Within DFT-r2SCAN, Zn substituting for Mg in Ba2MgPtO6 (Fm-3m) (1 in 4) is found to have a unit cell dimension a of 8.090 Å, an average bond length at the dopant site (6 nearest neighbors) of 2.077 Å and a volumetric strain based on volume per atom of 0.138 %.